Calculations on 4H SiC (112̄0) on orthorhombic Ta₃N₅ (110) with r2SCAN+rVV10 with HSE06 band edges yield a valence-band offset (SiC minus Ta₃N₅) of 0.698 eV and a conduction-band offset (SiC minus Ta₃N₅) of 1.60 eV. With r2SCAN+rVV10, we obtain for monoclinic TaTe₂ (201̄)/hexagonal Ru (0001), fit 2 an interfacial work of separation of 1.75 J/m^2, a smallest cross-interface atomic separation of 2.61 angstrom and a contact potential difference of -0.212 eV. Calculations on Pmmn CuTe(001) on Cmc21 ZrGeTe4(010) with r2SCAN+rVV10 (remark: this method failed a lab check: work of separation) yield an interfacial work of separation of 0.225 J/m^2. With r2SCAN+rVV10, we obtain for cubic LaSn₃ (111)/cubic Cu (111) an interfacial work of separation of 2.28 J/m^2, a smallest cross-interface atomic separation of 2.62 angstrom and a contact potential difference of -1.18 eV.